Computed values

SrAl2H2 (strontium aluminum hydride) (space group P-3m1, no. 164), in the SrGa2H2 lattice by HSEsol -> density of states within about 0.2 eV of the Fermi level 0.047 states/eV per atom
intermetallic TiMoZn4 (space group P4/mmm, no. 123) by PBEsol -> density of states within about 0.2 eV of the Fermi level 0.477 states/eV per atom, shear modulus (Hill average) 49.25 GPa, Young's modulus (Hill average) 131.7 GPa, elastic constant C11 228.6 GPa, elastic constant C12 62.23 GPa, elastic constant C13 121.0 GPa
Heusler YPd2Sn, 2.5 GPa by HSEsol -> density of states within about 0.2 eV of the Fermi level 0.395 states/eV per atom, mean Fermi velocity 6.317 10⁵ m/s
NiAs-type NbS, -1% [1-100] uniaxial strain by HSE06 -> density of states within about 0.2 eV of the Fermi level 0.545 states/eV per atom, mean Fermi velocity 6.650 10⁵ m/s, energy relative to the unstrained cell 0.915 meV/atom, uniaxial stress, positive in tension -2.126 GPa
Y3RhGa3Si2 (yttrium rhodium gallium silicide) (space group P-62m, no. 189) by optB88-vdW -> density of states within about 0.2 eV of the Fermi level 0.278 states/eV per atom
intermetallic CdNbAu2 (space group P4/mmm, no. 123) by vdW-DF-C09 -> density of states within about 0.2 eV of the Fermi level 0.616 states/eV per atom, mean Fermi velocity 6.084 10⁵ m/s
Cu7Ga (space group Fm-3m) by HSE12s (remark: doubtful: the k-mesh, or the interpolation on it, may be too coarse) -> density of states within about 0.2 eV of the Fermi level 0.153 states/eV per atom
FeCd2Ag (space group P4/mmm), +1% biaxial strain in the (001) plane by HSE06 -> density of states within about 0.2 eV of the Fermi level 0.334 states/eV per atom, spin polarisation near the Fermi level -30.83 %, largest spin moment on one atom 3.379 μB
intermetallic RhCu5 (space group P4/mmm, no. 123) by BLYP -> density of states within about 0.2 eV of the Fermi level 0.648 states/eV per atom
Hf2O (hafnium oxide) (space group P-3m1, no. 164), in the Ti2O lattice by r2SCAN -> density of states within about 0.2 eV of the Fermi level 0.185 states/eV per atom, mean Fermi velocity 7.604 10⁵ m/s
body-centered cubic Nb, (001) plane strained biaxially by -2% by MS2 -> density of states within about 0.2 eV of the Fermi level 1.526 states/eV per atom, mean Fermi velocity 5.507 10⁵ m/s
ordered TaAs0.4P0.6 (space group P-6m2, no. 187) by r2SCAN -> density of states within about 0.2 eV of the Fermi level 0.138 states/eV per atom